Simulation summary

| Formula | Symmetry | Case | Method | Calculated smallest direct gap [eV] |
|---|---|---|---|---|
| TlNaPb2I6 | P4/mmm, no. 123 | - | PBE | 1.191 |
| MgCdZnTe3 | P3m1, no. 156 | (0001) biaxial strain, ε∥ = +1%, ε⊥ = 0 | PBEsol | 0.859 |